Calculated properties

| compound | symmetry | system | theory | remark | result |
|---|---|---|---|---|---|
| Ag₄Al₃ (010) | #8 | thickness t = 4.4 Å | DFT-r2SCAN | - | work function 4.5 eV |
| sodium hexafluorotitanate | #162 | - | DFT-PBEsol | - | energy of formation -3.2 eV/atom |
| PdIn4 | P4/nbm | - | DFT-PBEsol | without LO-TO splitting | top optical phonon 162 cm-1 |
| rubidium ozonide | #14 | - | SevenNet-0 (machine-learned potential) | - | energy of formation -0.7 eV/atom |
| MgSc₂Sn | #123 | neutral magnesium vacancy defect (VMg), 32-site supercell, all Δμ = 0 relative to the elemental phases | SevenNet-0 (machine-learned potential) | - | defect formation energy 0.6 eV |
| RhV₇ | #229 | platinum atom occupying a rhodium lattice site (Pt_Rh), site fraction 1/4 | DFT-HSE06 | - | substitution energy -0.4 eV |
| Ge₂SnSr₂ | #127 | neutral germanium on the tin site (GeSn), 30-site supercell, all Δμ = 0 relative to the elemental phases | optB88-vdW | doubtful: it includes the strain energy of another functional's geometry | defect formation energy 0.3 eV |
| AsNb₃P₃Ta | #8 | nitrogen atom occupying a phosphorus lattice site (NP) (site 5 of 6), site fraction 1/12 | DFT-HSE06 | - | density of states within about 0.4 eV of the Fermi level 0.144 states/eV per atom |